Computed values

clean Ni(111) surface, C atom (in C2H5Zn; bonded to 2 H, C and Zn) of the adsorbed product of the step ZnEt2 → ZnEt* + Et*, coverage 1.20 per nm² by PBEsol ΔSCF on r2SCAN+rVV10 geometries (remark: its lab check passed, but had no case like this; the product may have lower forms) -> EB(C 1s) (EF = 0, calibrated to one experimental line) 283.21 eV
adsorbate-free Ge(100) with buckled Ge-Ge dimers in a p(2×2) arrangement, C atom (in C2H6N; bonded to 3 H and N; one of 2 alike) of the adsorbed product of the step Hf(NMe2)3* → Hf(NMe2)2* + NMe2* (earlier: Hf(NMe2)4 dissociates at its bond to NMe2), coverage 0.78 per nm² by PBEsol ΔSCF on r2SCAN+rVV10 geometries (remark: its lab check passed, but had no case like this; the product may have lower forms) -> EB(C 1s) (adsorbate-free surface E_vac = 0, calibrated to one experimental line) 290.06 eV
Y2O3(111) (bixbyite, hydroxylated, bridging OH: 3.1 nm⁻²), C atom (in C3H9Si; bonded to 3 H and Si; C-Si 1.88 Å) of reacted SiMe3Cl (split into C3H9Si (on O) and Cl (on Y)), coverage 0.52 per nm² by HSE06 ΔSCF on r2SCAN+rVV10 geometries (remark: its lab check passed, but had no case like this; other products may be lower) -> EB(C 1s) (adsorbate-free surface E_vac = 0, calibrated to one experimental line) 288.67 eV
bare (010) surface of NiSi (space group Pnma, b < a and b < c), C atom (bonded to H, 2 C and Co, and to Ni of the surface) of intact adsorbed CoCp2, coverage 0.89 per nm² by r2SCAN ΔSCF on r2SCAN+rVV10 geometries (remark: its lab check passed, but had no case like this; the thin slab distorts; the surface is metastable, as it has a lower form; partly dissociated, with a bond stretched by over 18%; a bond of the surface opens) -> EB(C 1s) (EF = 0, calibrated to one experimental line) 284.62 eV
bare Si0.5Ge0.5(100), with buckled dimers (p(2×2)), C atom (bonded to 3 H and C; one of 2 alike) of intact adsorbed ZnEt2, coverage 0.82 per nm² by PBEsol ΔSCF on r2SCAN+rVV10 geometries (remark: its lab check passed, but had no case like this; one random arrangement of the alloy; at best metastable, as a reacted form is lower) -> EB(C 1s) (adsorbate-free surface E_vac = 0, calibrated to one experimental line) 288.92 eV
(001)-oriented anatase TiO2 after surface hydroxylation (4.7 × 10¹⁴ terminal OH groups/cm²), C atom (in C6H16N2Ti; bonded to 3 H and N; 2.2 Å above the adsorbate-free surface's top heavy atom) of the adsorbed product of the step O-H* + O-Ti(NEtMe)3* → (O)2Ti(NEtMe)2* + HNEtMe (earlier: Ti(NEtMe)4 binds at O-H and loses NEtMe as HNEtMe), coverage 0.78 per nm² by HSE06 ΔSCF on r2SCAN+rVV10 geometries (remark: its lab check passed, but had no case like this; the real surface's full reconstruction is left out; the product may have lower forms) -> EB(C 1s) (adsorbate-free surface E_vac = 0, calibrated to one experimental line) 290.56 eV
bare Cu(111), C atom (in C4H10AlO; bonded to 3 H and Al) of the adsorbed product of the step AlMe2(OiPr) → AlMe(OiPr)* + Me*, coverage 1.14 per nm² by PBEsol ΔSCF on r2SCAN+rVV10 geometries (remark: its lab check passed, but had no case like this; the product may have lower forms; the hole is probably overscreened in this small cell) -> EB(C 1s) (EF = 0, calibrated to one experimental line) 283.72 eV
hydroxylated monoclinic HfO2(-111) surface (2.3 terminal OH/nm², 2.3 bridging OH/nm²), C atom (bonded to 3 H and C; one of 3 alike) of intact adsorbed tBuOH, coverage 0.76 per nm² by PBEsol ΔSCF on r2SCAN+rVV10 geometries (remark: its lab check passed, but had no case like this) -> EB(C 1s) (adsorbate-free surface E_vac = 0, calibrated to one experimental line) 289.93 eV